GaMg2AgS4 (I-42m) (carriers: holes) was studied in HSE06 with spin-orbit coupling where it matters, at 300 K, where its HSE06 density-of-states hole mass mdh equals 5.95 m_0.